crystal, space group, case, functional, remark, result
Ga5AlP6 (gallium aluminum phosphide), Cm, "(010)-oriented surface, film 11.5 angstroms in thickness", HSE06@PBE, -, electron affinity χ 4.08 eV
GaAl2As3 (gallium aluminum arsenide), Imm2, "(100)-oriented surface, film 8.1 angstroms in thickness", HSE06@PBE, -, electron affinity χ 3.81 eV
WCr2Si6 (tungsten chromium silicide), C222, -, DFT-PBEsol, -, Voigt–Reuss–Hill shear modulus 159.5 GPa; isotropic Young's modulus in the Voigt–Reuss–Hill (VRH) scheme 384.2 GPa; Poisson's ratio (Voigt–Reuss–Hill average) 0.204; longitudinal sound velocity vl (polycrystalline) 7.923 km/s; shear sound speed (polycrystalline) 4.829 km/s
WTeMo2O12, P4, -, DFT (r2SCAN), doubtful, average electron effective mass 0.26 m_e
CdZnSSe, P3m1, "(11-20) surface, 4.1 Å film", DFT-PBE, -, electron affinity χ 3.61 eV
CdHgTe2, P3m1, "neutral Cd vacancy, 36-atom cell, from the pure elements", PET-OMat-S (machine-learned potential), -, E_form 1.98 eV
Fe-Co-Ni compound Fe2CoNi, P4/mmm, "substitutional lithium on the nickel site, 25% Li-doped", DFT (LDA), doubtful, DOS near EF (about ±0.4 eV) 1.188 states/eV per atom
θ-tantalum(III) nitride(11-20) slab, P-6m2, film 4.4 angstroms in thickness, WC, -, DOS near EF (about ±0.2 eV) 0.975 states/eV per atom